Q: What does rigid-ion Morse (force field) give for SnZnMgGeO6 in R3 (P = 6 GPa)?
A: The mean atomic volume is 10.2 A^3/atom.

Task: estimate the SevenNet-0 (machine-learned potential) result for Sc2InN3 in P-3m1.
Answer: mean atomic volume 11.9 A^3/atom